- Fe2Au3Ni3 (Pmmm): PET-OMat-S (machine-learned potential) B$_0$ 162 GPa
- orthorhombic Ga$_4$Al$_2$P$_5$As (Pmm2): GFN1-xTB (tight binding) B$_0$ 67 GPa
- cubic copper germanide (Pm$\bar{3}$m): DFT-PBE B$_0$ 124 GPa
- trigonal In$_3$Ga$_2$AsN$_6$ (P3m1): PET-OMAD-S (machine-learned potential) B$_0$ 136 GPa